Simulation summary

Crystal & Symmetry & Functional & Result \\
\hline
La$_{3}$CsTe$_{4}$ & No. 166 & r2SCAN+rVV10 & net moment 0.0 μB per atom \\
ordered Cs$_{0.5}$Na$_{0.5}$Sn$_{0.25}$Si$_{2.75}$As$_{2}$P & No. 6 & DFT (r2SCAN) & net moment 0.0 μB per atom \\
HfAs$_{2}$O$_{7}$ & No. 14 & an optimally tuned hybrid (PBE-based) & tuned share of exact exchange at short range 31.3 %; spread of the Wannier function that it's tuned on 0.98 Å² \\
CuLaGe$_{3}$ & No. 10 & DFT (r2SCAN) & energy of formation -0.5 eV per atom \\